Co on Si's site in 4H-SiC [P63mc] (4H polytype, hexagonal (h) Si site, charge -2, 3 unpaired electrons) was studied in r2SCAN, where its radial distance R of the 3 nearest C atoms from Co equals 2.00 Å, its Co–C stretching force constant for the 3 nearest C neighbors equals 7.1 eV/Å², its 4th shortest Co–C interatomic distance equals 2.01 Å and its bond-stretching force constant k between Co and its 4th closest C atom equals 7.0 eV/Å².